{"compound": "Y₆Co₂In intermetallic", "space_group": "Immm", "method": "PBE", "maximum spin magnetic moment on a single atom [μB]": 0.000}
{"compound": "HfTi₂VO₈ (hafnium titanium vanadium oxide)", "space_group": "Pm", "system": "+2.4% axial strain along [100] at fixed cross-section", "method": "HSEsol", "maximum spin magnetic moment on a single atom [μB]": 0.786}